{"formula": "intermetallic Ca3Ag2", "sg": "P4/mbm", "xc": "r²SCAN", "dNN(Ag–Ag) [angstrom]": 2.90, "Ca–Ag nearest-neighbor distance [angstrom]": 3.22}